First-principles data

amorphous SiO2 with 4.1 OH per nm², reaction O-H* + Si3H8 → O-SiH(SiH3)2* + H2, 1.45 nm² cell, gas at 10 Pa by transition-state theory on rev-vdW-DF2//r²SCAN+rVV10 (remark: this method missed its lab check on sticking probabilities; one patch of a glass that a learned potential made; the slab has a lower form) → kB T² d ln k/dT for the reaction from the adsorbed state at 250 °C 1.41 eV, log10 of the rate constant from the adsorbed state in s⁻¹ at 250 °C -1.8, log10(k_−1/s⁻¹) for the reverse step at 250 °C -9.4, log10 of the fraction of impinging molecules that react at 250 °C -14.0